Ir(111), with a quarter layer of O in fcc hollows (2×2), Ru atom (bonded to H and 10 C) of intact adsorbed Ru(EtCp)2, coverage 0.98 per nm²
functional: r2SCAN+rVV10
remark: partly dissociated, with a bond stretched by over 18%
bond length Ru-H: 1.80 Å
shortest bond length Ru-C: 2.17 Å
longest bond length Ru-C: 2.23 Å
height above the adsorbate-free surface's top heavy atom: 2.8 Å

gaseous CuI2, name: copper diiodide
functional: binary-encounter-Bethe (BEB) theory on Hartree-Fock orbitals with an ωB97M-V threshold
remark: not checked against measurements; its ionization threshold is unsure; Hartree-Fock's electronic state may differ from DFT's
peak total electron-impact ionization cross section: 12.4 Å²
electron energy at the peak of the ionization cross section: 64 eV

the reaction cyclo[CH2CH2CHCHCH]* → CpH* + H* on W(110)
functional: harmonic transition-state theory on r2SCAN+rVV10//rev-vdW-DF2
remark: the same calculation in rev-vdW-DF2 missed its lab check on barriers
log10 of the forward rate constant in s⁻¹ (200 °C): 12.0
log10 of the forward rate constant in s⁻¹ (300 °C): 12.2
log10 of the forward rate constant in s⁻¹ (400 °C): 12.3
log10 of the backward rate constant in s⁻¹ (300 °C, per site at unit coverages): 5.3

InGaZnO4 (P2/m), Co on Ga's site, with its cations ordered, net spin 3 μB at charge +1 and 4 μB at charge 0
functional: HISS
remark: the spin is unsure; a lower electronic state was found; such values missed their lab check
relaxation energy (charge +1, from the geometry of charge 0): 0.88 eV
Huang Rhys factor (charge +1, from the geometry of charge 0): 19
effective phonon energy (charge +1, along the +1/0 configuration coordinate): 41 meV
relaxation energy (charge 0, from the geometry of charge +1): 1.15 eV
Huang Rhys factor (charge 0, from the geometry of charge +1): 25
effective phonon energy (charge 0, along the +1/0 configuration coordinate): 43 meV

nucleophilic cleavage of the Si–Si bond by HO2⁻(aq) (O–O intact) in the silicon model cluster Si(OH)3-SiH3, plus 3 explicit H2O, etchant conc. 1 M, proceeding associatively
functional: ωB97M-V/C-PCM//B3LYP-D4
remark: this method missed its lab check
Gibbs energy barrier at 25 °C (largest rise from the reactants or any minimum reached first): 35.9 kJ/mol
log10 of the Eyring rate per bond in s⁻¹ (25 °C, 1 mol/L of etchant): 6.5

Mo(cyclo[CCHCHCHCHCH]) adsorbed on Mo(321)
functional: rev-vdW-DF2
shortest bond from adsorbate Mo to surface Mo: 2.44 Å
shortest bond from adsorbate C to surface Mo: 2.17 Å
Mo-C bond length within the adsorbate: 2.20 Å
longest C-C bond length within the adsorbate: 1.47 Å

amorphous WO3 with 4.1 × 10¹⁴ OH/cm² (model of W native oxide), reaction Ru(tmm)(CO)3 → Ru(tmm)(CO)2* + CO (Ru(tmm)(CO)3 = tricarbonyl(trimethylenemethane)ruthenium) at a full inhibitor layer of butylphosphonic acid (bound by BuPO3H2 + OH* → PC4H10O3* + H2O; 1.4 per nm²), less one molecule per cell,, simulation cell cross-section 1.46 nm²
functional: r2SCAN+rVV10
remark: an unconfirmed saddle; one patch of a glass that a learned potential made
Bader charge of the reacting O atom at the transition state: -1.19 e
Bader charge of the reacting Ru atom at the transition state: 0.86 e
Bader charge of the reacting C atom at the transition state: 1.07 e

dissociation of adsorbed SiF3CH3 into adsorbed CH3 and SiF3 on the Si-terminated CoSi2(111) surface
functional: rev-vdW-DF2
C-Si distance in the transition state (breaking bond): 2.20 Å
magnitude of the transition state's imaginary frequency (rigid slab): 394 cm-1
net Bader charge on the adsorbate in the transition state: -0.26 e
zero-point correction to the forward barrier: -0.07 eV